Q: What does r2SCAN give for Sm2OSeF2 in P6_3/m, #176 (T/K = 300)?
A: The frequency below which heat is carried (50%) is 51 cm-1 and the frequency below which heat is carried (90%) is 133 cm-1.

Task: estimate the r2SCAN result for B2 RhIn (T/K = 600).
Answer: frequency below which heat is carried (50%) 95 cm-1 and frequency below which heat is carried (90%) 155 cm-1

Task: estimate the r2SCAN result for CaTiN2 in Pmmn, #59 (T/K = 300).
Answer: frequency below which heat is carried (50%) 114 cm-1 and frequency below which heat is carried (90%) 489 cm-1

Q: What does r2SCAN give for CaGe4O9 in C2, #5 (T/K = 300)?
A: The frequency below which heat is carried (50%) is 72 cm-1 and the frequency below which heat is carried (90%) is 287 cm-1.